With DFT (r2SCAN), we obtain for a V_O–N complex near the m-HfO₂(001)/a-SiO₂ interface (1.5 Å into the monoclinic HfO2 from interface 1) (remark: one site in one model; one charge is only metastable; the defect moves or rebonds away from this site; includes a wider rearrangement of the stack; the same calculation in HSE06 missed its lab check) a CTL (+5/+3) relative to the m-HfO₂ VBM of -0.31 eV and a CTL (+4/+3) relative to the m-HfO₂ VBM of -0.44 eV.